Computed values

| crystal | case | theory | remark | result |
|---|---|---|---|---|
| α-cristobalite SiO2(101) with 4.9 single silanols per nm² | Hf atom (in H2HfI2N; bonded to N and 2 I, and to 2 O of the surface) of the adsorbed product of the step O-HfI3* + NH3 → O-HfI2(NH2)* + HI (earlier: HfI4 binds at O-H and loses I as HI), coverage 0.61 per nm² | r²SCAN ΔSCF on r²SCAN+rVV10 geometries | its lab check passed, but had no case like this; its calibration, in a metal, may not carry over; the product may have lower forms; less sure for a transition metal in a compound | core-level Hf 4f7/2 binding energy (from the vacuum level of the adsorbate-free surface, calibrated to one measured line) 22.71 eV |
| a-InGaZnO4 at a low density of 5.24 g/cm³ | O atom (bonded to 2 Ga and 1 Zn; 3.74 Å from the defect) at an O vacancy holding one H (charge -1; as H on metal; the missing O was bonded to 2 In and 2 Zn; nearest metals In at 1.5 Å, In at 2.1 Å, Zn at 2.5 Å, Zn at 2.6 Å and Ga at 3.9 Å) | HSE06 on r²SCAN geometries | such values missed their lab check; a learned potential made the glass; metals trap two of the electrons, and in HSE06 such forms are almost never as stable as charge +1 | quadrupole coupling C_Q of ¹⁷O 4.03 MHz |
| slab model of the orthorhombic Pca21 HfO2 (111) surface (free-standing, 2 cation layers) | polar along c, each face carrying 4 H2O per 45 Å² surface cell | r²SCAN+rVV10 | this method missed its lab check; includes the effect of the field from its faces' net charge | energy change from the bare film (per H2O taken up, negative if favorable) -1.310 eV |
| (NH2 + H)/Si(100)-(2×1) (1 NH2 and 1 H per dimer, all NH2 on the same side of the row) | reaction Si-H* + SiMe3(NMe2) → Si-SiMe3* + HNMe2 (SiMe3(NMe2) = (dimethylamino)trimethylsilane), supercell area of 1.18 nm² | ωB97M-V//r²SCAN+rVV10 | not checked against measurements | reaction energy (from the separated reactants to the adsorbed products) -0.29 eV; reaction energy (from the separated reactants to the separated products) 0.10 eV; desorption energy of the gaseous product 0.39 eV |